| Compound | Case | Method | Remark | IR intensity per cell with the field normal to the surface [km/mol] |
|---|---|---|---|---|
| low-cristobalite SiO2(101) (single-silanol coverage: 4.9 nm⁻²) | band of the Si-O stretch of OH bonded to Si (mixed with the bend of OH bonded to Si; motion of the slab's own bonds; the lower in wavenumber of 2 such; one mode per cell) at the reacting site before the step O-Hf(C5H5)2Cl* + H2O → O-Hf(C5H5)2(OH)* + HCl (earlier: HfCp2Cl2 binds at O-H and loses Cl as HCl), computational cell 1.6 nm² in area | PBEsol | not checked against measurements | 24 |